We ran PBE on a two-dimensional structure of Sn2HfSSe5 (uniaxial Δa/a_0 = +0.5%, with a the shortest lattice vector) and found that its strain energy is 0.189 meV/atom and its uniaxial membrane stress (negative in compression) is 0.304 N/m.

We ran LDA on Sc2AlN3 in Immm and found that its computed band gap is 0.3 eV.

We ran PBEsol on AlGaInAs3 in Pmm2 (-0.75% strain applied along the [001] axis) and found that its hole effective mass (harmonic mean over directions) is 0.097 m₀.

When InB4P5 in Cm is calculated with PBE+D3(BJ), the density of electronic states g(E) within roughly 0.2 eV on either side of the Fermi level is 0.083 states/eV per atom.